At the optB88-vdW//r2SCAN+rVV10 level, the reaction HCOOH → CH2O2(CH3)* (in which the surface's Si-C bond parts, with what it took from the surface in brackets) on methylated amorphous SiO2 with 2.8 Si-CH3/nm² and 1.4 OH/nm² (model of SiOCH) (1.45 nm² cell) (remark: not checked against measurements; one patch of a glass that a learned potential made; the slab may have a lower form) shows an E(adsorbed products) − E(separated reactants) of -1.08 eV.

At the rev-vdW-DF2//r2SCAN+rVV10 level, the reaction [C5H14NSi]* + Hf(NEtMe)4 → NEtMe* + [C5H14NSi]Hf(NEtMe)3* (Hf(NEtMe)4 = tetrakis(ethylmethylamido)hafnium) at a full inhibitor layer of (dimethylamino)trimethylsilane (bound by SiMe3(NMe2) → SiC5H14N* + ½ H2; 1.9 per nm²) on clean Ru(0001) (1.57 nm² cell) (remark: not checked against measurements) shows an E(adsorbed products) − E(separated reactants) of 0.31 eV.

At the r2SCAN+rVV10//rev-vdW-DF2 level, CH2OH* → CH2* + OH* on Al/Ir-terminated IrAl(110) (remark: not checked against measurements) shows a ΔrE for separately adsorbed species of -0.41 eV.

At the r2SCAN+rVV10//rev-vdW-DF2 level, CH3O* → HCHO* + H* on Mo(321) (remark: not checked against measurements) shows a ΔrE for separately adsorbed species of -0.24 eV.

According to r2SCAN+rVV10, the reaction Ru(EtCp)* + H2 → RuH* + EtCpH on amorphous Si3N4 with 4.3 NH2 and 4.3 NH per nm², carrying the product of N-H* + Ru(EtCp)2 → N-Ru(EtCp)* + EtCpH (1.16 nm² cell) (remark: not checked against measurements; a structure isn't fully relaxed; its edge-sharing tetrahedra may be unusually reactive; one patch of a glass that a learned potential made; the precursor's own reaction is doubtful; the slab has a lower form) has an E(adsorbed products) − E(separated reactants) of 0.56 eV and a byproduct desorption energy, E_des of 2.69 eV.

At the rev-vdW-DF2 level, splitting of an adsorbed CN species into atomic C and atomic N, both adsorbed on Rh(211) (remark: not checked against measurements) shows a ΔrE for separately adsorbed species of -0.06 eV.

According to RPBE//r2SCAN+rVV10, the reaction BuCN → C5H8N* + H* (by C-H scission, on the surface's metal atoms; BuCN = pentanenitrile) on bare TiN(100) (1.16 nm² cell) (remark: not checked against measurements) has an E(adsorbed products) − E(separated reactants) of 0.75 eV.

At the optB88-vdW//rev-vdW-DF2 level, the reaction Al(C2H5)2(CH3)* → Al(C2H5)2* + CH3* on Al-terminated Al3Ti(110) (remark: this method puts whole depositions too far uphill) shows a ΔrE for separately adsorbed species of -0.16 eV.

According to r2SCAN+rVV10//rev-vdW-DF2, the reaction Ta(N(CH3)2)2(NH)* → Ta(N(CH3)2)(NH)* + N(CH3)2* on N-terminated ε-TaN(10-11) (remark: this method puts whole depositions too far uphill) has a ΔrE for separately adsorbed species of 0.39 eV.

At the rev-vdW-DF2//r2SCAN+rVV10 level, the reaction [C2H5O]* + MoO2Cl2 → Cl* + [C2H5O]MoO2Cl at a full inhibitor layer of ethanol (bound by EtOH + OH* → C2H5O* + H2O; 4.1 per nm²) on a-TiO2 (4.1 OH/nm²) (1.46 nm² cell) (remark: not checked against measurements; one patch of a glass that a learned potential made) shows a reaction energy between isolated reactants and isolated products of 0.01 eV.

At the r2SCAN+rVV10 level, the reaction Ge-H* + SiMe3(NMe2) → Ge-SiMe3* + HNMe2 (SiMe3(NMe2) = (dimethylamino)trimethylsilane) on Si0.5Ge0.5(100), with OH on each dimer's Si and H on its Ge, on alternate sides of the row (1.22 nm² cell) (remark: not checked against measurements; one random arrangement of the alloy) shows an E(adsorbed products) − E(separated reactants) of -0.81 eV, a reaction energy between isolated reactants and isolated products of -0.05 eV and a byproduct desorption energy, E_des of 0.77 eV.

According to RPBE//rev-vdW-DF2, the reaction CH3N(CH)CH2CH2N(CH3)CH3* → CH3N(CH)CH2CH2N(CH2)CH3* + H* on Al/Co-terminated CoAl(110) (remark: not checked against measurements) has a ΔrE for separately adsorbed species of 0.36 eV.